First-principles data

Formula, System, Functional, Remark, Total magnetic moment per cell [μ_B], Maximum spin magnetic moment on a single atom [μ_B]
indium(II) telluride, "substitutional Cd on the In site in a sheet, 1 in every 18 substituted", DFT (LDA), "doubtful: a missing or small moment may come from starting with too little spin, or none", 0.000, 0.000